Computed values

PET-OMat-S (machine-learned potential) gives the neutral Al vacancy (VAl) (13-fold site) in Al₅Co₂Ti [I4/mmm] (32-atom host supercell, chemical potentials taken from the elemental phases) a defect formation energy of 2.7 eV.
r²SCAN+D3(BJ) gives the neutral P vacancy (VP) in Al₃InN₃P [Pm] (32-atom host supercell, chemical potentials taken from the elemental phases) a defect formation energy of 3.1 eV.
GGA-PBEsol predicts that the neutral Ni vacancy (VNi) (site 2 of 4) in Ni₉La₂Si [Cmmm] (36-atom host supercell, chemical potentials taken from the elemental phases) has a defect formation energy of 1.8 eV.
SevenNet-l3i5 (machine-learned potential) predicts that a neutral Ga interstitial (Gaᵢ) in GaIn₇As₇Sb [Cm] (32-atom host supercell, chemical potentials taken from the elemental phases) has a defect formation energy of 1.6 eV.
GGA-PBEsol predicts that the neutral Ir vacancy (VIr) (site 2 of 2) in Ir₂MnHf [Pmmm] (32-atom host supercell, chemical potentials taken from the elemental phases) has a defect formation energy of 2.7 eV.
optB88-vdW gives the neutral Sn vacancy (VSn) (site 1 of 3) in Sn₄Cu₃AuSr₂ [P4̄m2] (30-atom host supercell, chemical potentials taken from the elemental phases) (remark: doubtful: it includes the strain energy of another functional's geometry) a defect formation energy of 1.1 eV.
HSE predicts that the neutral Ta vacancy (VTa) (next to 8 Rh and 4 Ta) in Rh₂IrTa₃ [P4/mmm] (24-atom host supercell, chemical potentials taken from the elemental phases) (remark: doubtful: it includes the strain energy of another functional's geometry) has a defect formation energy of 2.2 eV.
r²SCAN+rVV10 gives the neutral Mo vacancy (Vac_Mo) (next to 6 S) in VMoS₃Se [P3m1] (36-atom host supercell, chemical potentials taken from the elemental phases) (remark: doubtful: it includes the strain energy of another functional's geometry) a defect formation energy of 6.5 eV.
DFT-LDA predicts that a neutral Hg interstitial (Hgᵢ) in Zn₂Hg₃MgTe₆ [P3m1] (36-atom host supercell, chemical potentials taken from the elemental phases) (remark: doubtful: it includes the strain energy of another functional's geometry) has a defect formation energy of 1.2 eV.
optPBE-vdW gives neutral interstitial O (Oᵢ) in Sn₅Nb [Pmma] (24-atom supercell, Sn-rich conditions) (remark: doubtful: it includes the strain energy of another functional's geometry) a defect formation energy of -1.9 eV.
BEEF-vdW predicts that the neutral Ga vacancy (VGa) (4-fold site) in Al₄Ga₃Ba₂Ge [P4̄m2] (40-atom host supercell, chemical potentials taken from the elemental phases) (remark: doubtful: it includes the strain energy of another functional's geometry) has a defect formation energy of 1.1 eV.
r²SCAN predicts that a neutral S interstitial (Sᵢ) in In₅Te₂SeS₂ [C2/m] (30-atom host supercell, chemical potentials taken from the elemental phases) has a defect formation energy of 0.5 eV.
PET-OMat-S (machine-learned potential) predicts that the neutral Ti vacancy (VTi) (13-fold site) in Co₂IrTi₃ [P4/mmm] (24-atom host supercell, chemical potentials taken from the elemental phases) (remark: doubtful: a label or description may not fit the structure that was computed) has a defect formation energy of 2.2 eV.
r²SCAN+SOC gives a neutral N vacancy (next to 1 Hf and 5 Ti) in Ti3HfCN3 [Amm2] (32-atom cell, from the pure elements) (remark: doubtful: it includes the strain energy of another functional's geometry) a defect formation energy of 3.2 eV.
r²SCAN gives a neutral Zn-on-La antisite (site 1 of 2) in LaZnAl [Imm2] (24-atom cell, from the pure elements) a defect formation energy of 2.2 eV.
HSE gives the neutral Zn vacancy (VZn) (next to 4 Ir and 8 Zn) in Zn₅Au₂Ir [C2/m] (32-atom host supercell, chemical potentials taken from the elemental phases) (remark: doubtful: it includes the strain energy of another functional's geometry) a defect formation energy of -0.1 eV.
r²SCAN predicts that the neutral As vacancy (VAs) in In₂PAs [P3m1] (36-atom host supercell, chemical potentials taken from the elemental phases) (remark: doubtful) has a defect formation energy of 2.6 eV.
r²SCAN+rVV10 gives a neutral Zn interstitial in Zn8SSe7 [R3m] (48-atom cell, from the pure elements) (remark: doubtful: it includes the strain energy of another functional's geometry) a defect formation energy of 3.0 eV.
vdW-DF2 predicts that a neutral S interstitial (Sᵢ) in Pt₅S₃Se₆Te [P3m1] (45-atom host supercell, chemical potentials taken from the elemental phases) (remark: doubtful: it includes the strain energy of another functional's geometry) has a defect formation energy of 2.4 eV.
MS1 gives a neutral Cl vacancy in VCl3 [P-31m] (24-atom cell, V-rich) (remark: doubtful: it includes the strain energy of another functional's geometry) a defect formation energy of 0.5 eV.
GGA-PBEsol predicts that a neutral Si-on-S antisite (Si_S) in V₂SiN₂S₂ [P6̄m2] (28-atom host supercell, chemical potentials taken from the elemental phases) (remark: doubtful) has a defect formation energy of 3.0 eV.
r²SCAN gives the neutral Sn vacancy (VSn) in Sn₂Ge₃ [I4₁] (30-atom supercell, Sn-rich conditions) a defect formation energy of 2.4 eV.
DFT-LDA predicts that a neutral N vacancy in Y4CNS2 [P-3m1] (32-atom cell, from the pure elements) (remark: doubtful: it includes the strain energy of another functional's geometry) has a defect formation energy of 5.1 eV.
HSE predicts that neutral interstitial H (Hᵢ) in cabriite (SnCuPd₂) (32-atom host supercell, chemical potentials taken from the elemental phases) (remark: doubtful: it includes the strain energy of another functional's geometry) has a defect formation energy of 0.0 eV.